First-principles data

Crystal  Symmetry  System  Functional  Result  observed
ZnMnS2  I-42d  -  DFT-r2SCAN  theoretical density 3.74 g/cm3; decomposition energy ΔEd (compound minus competing phases) 10 meV/atom; cohesion energy 3.69 eV atom⁻¹  -
RbFeS2  C2/c  -  r2SCAN+rVV10  theoretical density 3.27 g/cm3; cohesion energy 4.03 eV atom⁻¹  density = 3.21 g/cm³ (X-ray density, X-ray diffraction)
MgZr5  R-3m  -  DFT-r2SCAN  theoretical density 5.79 g/cm3; decomposition energy ΔEd (compound minus competing phases) 50 meV/atom; cohesion energy 4.98 eV atom⁻¹; DOS at EF 1.12 per eV per atom  -
VTc2Si  Fm-3m  -  DFT-r2SCAN  theoretical density 8.67 g/cm3; cohesion energy 6.06 eV atom⁻¹; DOS at EF 0.47 per eV per atom  -
rhombohedral PdGeF6  R-3  -  DFT-PBE  theoretical density 4.46 g/cm3; decomposition energy ΔEd (compound minus competing phases) -20 meV/atom; cohesion energy 3.70 eV atom⁻¹  -
tetragonal TlBr2  I41/a  -  DFT-PBE  theoretical density 5.11 g/cm3; decomposition energy ΔEd (compound minus competing phases) 9 meV/atom; cohesion energy 2.23 eV atom⁻¹  -
hexagonal potassium diselenide (K2Se2)  P-62m  -  DFT-r2SCAN  theoretical density 2.82 g/cm3; decomposition energy ΔEd (compound minus competing phases) -35 meV/atom; cohesion energy 2.81 eV atom⁻¹  -
Hf6SnBAs  P-6  -  DFT-r2SCAN  theoretical density 12.46 g/cm3; decomposition energy ΔEd (compound minus competing phases) 8 meV/atom; cohesion energy 6.24 eV atom⁻¹; DOS at EF 0.31 per eV per atom  -
orthorhombic BaLi2Ge  Pmmn  -  DFT-PBE  theoretical density 3.67 g/cm3; decomposition energy ΔEd (compound minus competing phases) -17 meV/atom; cohesion energy 2.62 eV atom⁻¹; DOS at EF 0.116 per eV per atom  -
monoclinic Hg3Cs2S4  C2/c  spin-restricted  r2SCAN+rVV10  theoretical density 6.12 g/cm3; cohesion energy 2.49 eV atom⁻¹  -
hexagonal close-packed magnesium metal  -  -  DFT-r2SCAN  theoretical density 1.79 g/cm3; decomposition energy ΔEd (compound minus competing phases) -1 meV/atom; cohesion energy 1.71 eV atom⁻¹; DOS at EF 0.37 per eV per atom  density = 1.74 g/cm³ (HCP, 298 K), cohesive energy = 150 kJ/mol (heat of atomization)
weissbergite (TlSbS2)  P-1  -  DFT-r2SCAN  theoretical density 5.79 g/cm3; decomposition energy ΔEd (compound minus competing phases) -28 meV/atom; cohesion energy 3.05 eV atom⁻¹  density = 6.1 g/cm³ (weissbergite, X-ray)
cubic Ni4ScLa  F-43m  -  DFT-PBEsol  theoretical density 7.98 g/cm3; DOS at EF 0.41 per eV per atom  -
tetragonal VRbO2  I-42d  -  DFT-r2SCAN  theoretical density 4.15 g/cm3; decomposition energy ΔEd (compound minus competing phases) 109 meV/atom; cohesion energy 4.99 eV atom⁻¹  -
CsTl2LuF6  P21/c  -  DFT-PBE  theoretical density 6.07 g/cm3; decomposition energy ΔEd (compound minus competing phases) 5 meV/atom; cohesion energy 4.46 eV atom⁻¹  -
rhombohedral cesium hexafluorotantalate(V) (CsTaF6)  R-3  -  DFT-r2SCAN  theoretical density 4.88 g/cm3; decomposition energy ΔEd (compound minus competing phases) -65 meV/atom; cohesion energy 5.25 eV atom⁻¹  -
orthorhombic AlCu2LiP2  Ibam  -  vdW-DF3-opt2  theoretical density 3.49 g/cm3  -
orthorhombic AlLa3  Pmmn  -  DFT-r2SCAN  theoretical density 6.00 g/cm3; decomposition energy ΔEd (compound minus competing phases) 26 meV/atom; cohesion energy 4.08 eV atom⁻¹; DOS at EF 1.06 per eV per atom  AlLa3 (hexagonal, P63/mmc): density = 5.971 g/cm³ (X-ray density)
orthorhombic Sn2Al2Sr3  Immm  -  DFT-r2SCAN  theoretical density 4.12 g/cm3; decomposition energy ΔEd (compound minus competing phases) -22 meV/atom; cohesion energy 3.34 eV atom⁻¹; DOS at EF 0.28 per eV per atom  -
orthorhombic AlMgAgF6  Imma  -  DFT-r2SCAN  theoretical density 3.64 g/cm3; decomposition energy ΔEd (compound minus competing phases) 20 meV/atom; cohesion energy 4.74 eV atom⁻¹  -
Sn3ICl5  Amm2  -  optB86b-vdW  theoretical density 4.39 g/cm3; decomposition energy ΔEd (compound minus competing phases) 25 meV/atom  -
tetragonal FeCu3S4  I-42m  -  DFT-r2SCAN  theoretical density 4.41 g/cm3; decomposition energy ΔEd (compound minus competing phases) 1 meV/atom; cohesion energy 3.93 eV atom⁻¹; DOS at EF 0.47 per eV per atom  FeCu3S4 (idaite): density = 4.2 g/cm³ (specific gravity)
monoclinic WIBr2  Cc  -  r2SCAN+U  theoretical density 6.00 g/cm3  -
Mn3B  P6322  -  DFT-r2SCAN  theoretical density 5.88 g/cm3; decomposition energy ΔEd (compound minus competing phases) 257 meV/atom; cohesion energy 3.95 eV atom⁻¹; DOS at EF 0.58 per eV per atom  -